Calculated properties

[PET-OMat-S (machine-learned potential)] Ti2NbCu12 (space group I4/m): formation energy = 0.00 eV/atom
[r²SCAN] AlGaZn₃N₄ (space group Cc, monoclinic), neutral gallium vacancy, 36-atom simulation cell: calculated widest gap near the Fermi level = 0.505 eV, calculated gap between filled and empty levels = 0.224 eV
[HSE06] Ta₂O₅ (space group C2/m, monoclinic): calculated band gap = 4.73 eV [expt.: Ta2O5 (phase not stated): band gap = 4.0 eV (approximate)]
[sX-LDA] BaSbO2Cl (space group Cmcm), (100) surface, 5.8 Å film: calculated band gap = 2.85 eV
[WC] AlGa₅MgN₂P₅ (space group P1, triclinic), near pair: calculated gap between filled and empty levels = 0.000 eV
[PBEsol] Ba2Ag3Se2S2 (space group I4/mmm): volume = 24.0 Å³/atom
[r²SCAN] Hf4NbC5 (space group I4/m), (100) surface, 10.8 Å film: work function = 3.62 eV
[BLYP] InIr₂Ti₂ (space group P4/mbm, tetragonal), neutral indium-on-iridium antisite, 40-atom simulation cell: density of states within about 0.4 eV of the Fermi level = 0.616 states/eV per atom
[r²SCAN] CuAu-type IrNb, silver at the iridium position, on 1 of 16 sublattice sites: lattice constant a = 2.862 Å, lattice constant c = 3.888 Å, mean distance from the doped site to its 12 nearest neighbours = 2.877 Å, change in volume per atom = 0.560 %
[r²SCAN] GaSrSi (space group I4₁md, tetragonal), barium at the strontium position, on 1 of 10 sublattice sites: substitution energy = 0.26 eV
[AM05] anti-CdI2-type Ta₂C: density of states within about 0.4 eV of the Fermi level = 0.288 states/eV per atom
[PET-OMat-S (machine-learned potential)] Cu₆Au₅Pt (space group Immm, orthorhombic): volume = 14.7 Å³/atom
[SOGGA] PtKF₆ (space group R3̄m, rhombohedral), (112̄0) facet, 3.8-Å-thick slab: density of states within about 0.2 eV of the Fermi level = 1.764 states/eV per atom
[r²SCAN] Nb₂Zr₂CN₃ (space group R3m, rhombohedral), (112̄0) facet, 7.9-Å-thick slab: density of states within about 0.2 eV of the Fermi level = 0.384 states/eV per atom
[HSE06] HgLi₄Hf (space group C2/m, monoclinic): formation energy = 0.08 eV/atom
[r²SCAN] ScZnIn (space group P63mc), neutral Sc vacancy, 36-atom cell: mean outward shift of the defect site's first shell of neighbours = -0.033 Å, largest shift of a host atom = 0.132 Å
[HSE06] AgCsCl₃ (space group I4/mmm, tetragonal) (remark: doubtful): density of states within about 0.4 eV of the Fermi level = 0.183 states/eV per atom
[HSE06+D3] ScOCl (space group Pmmn), sheet, 3 layers (remark: doubtful: two programs disagree under rVV10): hole mass (harmonic mean over directions) = 0.760 m_e
[r²SCAN] Zn₃CdS₂Te₂ (space group P3m1, trigonal), arsenic at the tellurium position (site 1 of 2), on 1 of 8 sublattice sites: lattice constant a = 4.120 Å, lattice constant c = 13.59 Å, mean distance from the doped site to its 4 nearest neighbours = 2.396 Å, change in volume per atom = -1.970 %
[sX-LDA] LiN₃ (space group R3̄m, rhombohedral), (112̄0) facet, 9.7-Å-thick slab: calculated smallest direct gap = 4.363 eV
[r²SCAN+D3(BJ)] Ag₃PdSc₃O₈ (space group C2/m, monoclinic), neutral scandium-on-silver antisite (site 2 of 2), 30-site supercell, all Δμ = 0 relative to the elemental phases: formation energy = -5.91 eV
[HSE06] Ag₂PtMg₆ (space group P3̄m1, trigonal), (101̄1) facet, 3.7-Å-thick slab (remark: doubtful: it includes the strain energy of another functional's geometry): surface energy = 0.90 J/m2
[r²SCAN+SOC] Y₆C₂N (space group C2/m, monoclinic), (010) facet, 5.3-Å-thick slab (remark: doubtful: it includes the strain energy of another functional's geometry): surface energy = 1.48 J/m2
[PBEsol] AlNaFr₂Cl₆ (space group Fm3̄m, cubic), (110) facet, 14.6-Å-thick slab: surface energy = 0.22 J/m2
[r²SCAN] Ir₄ScY₃ (space group P4/mmm, tetragonal), neutral iridium-on-scandium antisite, 32-site supercell, all Δμ = 0 relative to the elemental phases: formation energy = 3.94 eV
[vdW-DF] Pd₂BaP₂ (space group Cmme, orthorhombic), cobalt at the palladium position (4-fold site), on 1 of 12 sublattice sites: density of states within about 0.4 eV of the Fermi level = 0.539 states/eV per atom
[LDA] GaIn₅P₅As (space group P3m1, trigonal), germanium at the phosphorus position (site 4 of 5), on 1 of 20 sublattice sites (remark: doubtful: the moment doesn't fit the electron count, so bands are partly filled on this k-mesh): net spin moment of the cell = 0.556 μB, largest spin moment on one atom = 0.085 μB
[mBJ] delafossite InCuO₂, palladium at the copper position, on 1 of 7 sublattice sites: net spin moment of the cell = 1 μB, largest spin moment on one atom = 0.546 μB
[SevenNet-l3i5 (machine-learned potential)] AlLiS₂ (space group R3m, rhombohedral): shear modulus (Hill average) = 17.67 GPa, Young's modulus (Hill average) = 48.25 GPa, elastic constant C11 = 124.6 GPa, elastic constant C12 = 50.52 GPa, elastic constant C13 = 17.81 GPa, elastic constant C33 = 119.8 GPa
[r²SCAN] AlTa₄C₃ MAX phase, gold at the aluminum position, dopant: Au, 16.7%: lattice constant a = 3.124 Å, lattice constant c = 24.26 Å, mean distance from the doped site to its 12 nearest neighbours = 3.016 Å, change in volume per atom = 0.266 %
[SCAN+rVV10] CuPdBa₂N (space group P4/mmm, tetragonal), arsenic at the nitrogen position, on 1 of 6 sublattice sites (remark: doubtful: it includes the strain energy of another functional's geometry): substitution energy = 0.65 eV
[HSE06] Sc₈P₃S₄O (space group R3̄m, rhombohedral), boron at the sulfur position (site 1 of 2), on 1 of 8 sublattice sites: substitution energy = 2.10 eV